DFT results

Within MACE-MPA-0 (machine-learned potential), O4PtZn2 [Cmmm] is found to have a formation energy of -1.11 eV/atom.